Simulation summary

With PBEsol on HSE06 geometries, we obtain for F on O's site next to N on O's site in monoclinic HfO2 [P21/c] (charge +1, spin 1/2, on the O site with 3 Hf at a mean 2.08 Å and the O site with 3 Hf at a mean 2.08 Å, about C1 symmetry, nucleus: Hf with 6 O at 2.04 to 2.23 Å and 1 N at 2.12 Å, 2.12 Å from the atom with the most spin) (remark: this charge is never the stable one; the isotropic part lacks core polarization) an isotropic ¹⁷⁷Hf hyperfine coupling a of -21.0 MHz and an axial ¹⁷⁷Hf hyperfine coupling b (A∥ = a + 2b) of -0.60 MHz.